{"compound": "ZrAl3-type Pd3In", "system": "+1% biaxial strain parallel to (100)", "method": "HSE06", "theoretical band gap Eg [eV]": 0.00}
{"compound": "lutetium sesquioxide", "space_group": "Pnma", "system": "in the Y2O3 lattice", "method": "HSE06", "theoretical band gap Eg [eV]": 4.65, "experiment": "unstrained Lu2O3 (Ia-3): band gap = 5.5 eV"}
{"compound": "Be2ZnCdSe4", "space_group": "Pm", "method": "HSE06", "theoretical band gap Eg [eV]": 2.79}
{"compound": "ordered Sc0.25In0.5Al0.25N", "space_group": "R-3m", "system": "+2.4% biaxial strain parallel to (0001)", "method": "DD-PBE0", "theoretical band gap Eg [eV]": 2.36}
{"compound": "rhodium monophosphide", "space_group": "Pnma", "method": "r2SCAN+rVV10", "theoretical band gap Eg [eV]": 0.00, "experiment": "RhP (phase not stated): band gap = 0 eV (a metal, no gap)"}
{"compound": "Cd4PbS3Te2", "space_group": "R3m", "method": "TASK", "theoretical band gap Eg [eV]": 1.46}
{"compound": "magnesium indium oxide (Mg3In2O6)", "space_group": "R3m", "method": "evGW0@r2SCAN", "theoretical band gap Eg [eV]": 3.15}
{"compound": "ordered Sn0.5Ge2.5C", "space_group": "R3m", "system": "+1.5% biaxial strain parallel to (0001)", "method": "HSE06", "theoretical band gap Eg [eV]": 0.00}